First-principles data

## Sn$_2$F$_3$Br (Cmcm, No. 63)
r2SCAN meta-GGA results
calculated energy band gap: 2.80 eV